When the Pb(111)–TaN-terminated ε-Fe2N-structured Ta$_{2}$N($\bar{1}$2$\bar{1}$1) interface is calculated with r2SCAN+rVV10, the reversible work per unit area to separate the interface into two free surfaces is 1.91 J m-2, the W$_{ad}$ (capped at 2γ_metal) is 0.93 J m-2, the contact angle is 0 ° and the interfacial spacing d is 2.41 angstrom.
When Pm-3m PrB6(111) on Cmcm YGe(010) is calculated with r2SCAN+rVV10, the work per unit area to separate the interface into two free surfaces is 1.66 J m-2, the shortest film–substrate distance is 2.15 angstrom and the contact potential is -0.38 eV.
When CdMo on amorphous ZrO2 is calculated with r2SCAN with HSE06 band edges (remark: a learned potential made the glass; doubtful), the φ$_{Bp}$ is 4.066 eV.
When a film of rhombohedral LiNbO$_{3}$(11$\bar{2}$0) on hexagonal LiO(11$\bar{2}$0) is calculated with r2SCAN+rVV10 with HSE06 band edges, the VBO (film relative to the substrate) is -1.06 eV and the CBO (film relative to the substrate) is -0.39 eV.